formula, space group, system, functional, remark, result
hexagonal Sc₄InC₂S, No. 187, "neutral Nᵢ center, 32-atom supercell", HISS, -, DOS within ~0.4 eV of E_F 0.181 states/eV per atom
InGa5AlSb7, Cm, "neutral Ga vacancy (site 5 of 5), 42-atom cell, from the pure elements", r2SCAN, doubtful, E_form 2.52 eV